Simulation summary

Compound & Space group & System & Theory & Remark & Result \\
\hline
Y6TaO12 & R-3 & - & r2SCAN & - & 555 nm reflectivity contrast between light polarizations 0 points \\
Ba₃Al₃N₅ & C2/c, #15 & - & Boltzmann equation in r2SCAN & - & off-diagonal fraction κOD/κL at 300 K (BTE, r2SCAN) 21.72 %; mode-averaged phonon linewidth normalized by frequency at 300 K with the r2SCAN meta-GGA 1.7 % \\
La10C4I15 & P-1 & - & r2SCAN+rVV10, for the best-conducting or the mean polarisation & above a zero of ε1 at 0.30 eV that is too damped to count & Epl of the lowest plasmon mode (best-conducting or average polarization) 14.20 eV \\
T′-phase samarium cuprate & - & - & r2SCAN & - & shear modulus G 70 GPa; modulus of elasticity 183 GPa \\
GaAlTe2 & P-6m2 & - & HSE06 & - & net spin moment 0.0 Bohr magnetons per atom \\
ScNb₂C₃ & Pnma, #62 & - & r2SCAN, from the optical spectrum & - & intraband plasma energy ħω_p 4.11 eV \\
Sc₆Ni₂Cd & Immm, #71 & wavelength: 267, thickness: 10 & r2SCAN & - & minimum ħω_p over polarizations 1.26 eV; second-largest principal plasma energy ħω_p as a fraction of the largest 1; 267 nm reflectivity 42 %; Q_LSP (−ε′/ε″) at 267 nm 0.376; lightness in CIE L*a*b* colour space 76; CIELAB red–green component 3 \\
Rh2Sn3S3 & R-3 & - & derived from AMSET without the carriers' screening of phonons (r2SCAN's bands fitted to HSE06's, with spin-orbit coupling), and from the phonons' Boltzmann equation (r2SCAN+rVV10) & - & dimensionless figure of merit at 600 K, optimised over electron concentration, with the phonon thermal conductivity scaled from 300 K 0.21 \\
MgP₂O₆ (magnesium metaphosphate) & C2/c, #15 & temperature: 300, mass of: Mg, mass: 65.4 & Boltzmann equation in r2SCAN, with Mg's mass set to 65.4 & - & directionally averaged κL at 300 K from the r2SCAN phonon BTE with one element's mass altered 6.80 W/m·K; lattice thermal conductivity along the most conductive direction at 300 K (BTE, r2SCAN, atomic mass of one element changed) 11.42 W/m·K; smallest principal component of the lattice thermal conductivity tensor at 300 K from the Boltzmann transport equation with r²SCAN and a modified mass for one element 4.17 W/m·K; r2SCAN-BTE phonon thermal conductivity anisotropy factor (highest/lowest direction) at 300 K after changing the atomic mass of one element 2.74; r2SCAN BTE isotope-pure κph at T = 300 K, averaged over directions, with one element assigned a different mass 6.86 W/m·K; mean relative phonon linewidth at 300 K (BTE, r2SCAN, one element's mass changed) 1.47 % \\
Ta₄CoC₂ & P6₃/mmc, #194 & - & r2SCAN & - & ΔHf -0.5 eV atom⁻¹ \\
ScTiN₂ & R3̄m, #166 & (101̄4) surface & r2SCAN & - & WF 2.4 eV \\
AgCr₂Se₄ & Fd3̄m, #227 & - & r2SCAN & - & ΔHf -0.7 eV atom⁻¹ \\
phe-beryllium phosphorus nitride & - & - & a fit to the RPA's screening (on r2SCAN's bands) & - & screening parameter 1.47 Å⁻¹ \\
Cu₂Ga₂Se₃S & C2, #5 & - & r2SCAN & - & density 5.30 g/cm³; energy relative to competing phases 4 meV/atom; cohesive energy Ec 3.61 eV atom⁻¹ \\
C15 ZrZn₂ & Fd3̄m, #227 & (1 0 0) surface & r2SCAN & - & surface energy σ 1.8 J/m^2 \\
RbBiSiS₄ & P2₁/c, #14 & - & r2SCAN & - & net spin moment 0.0 Bohr magnetons per atom \\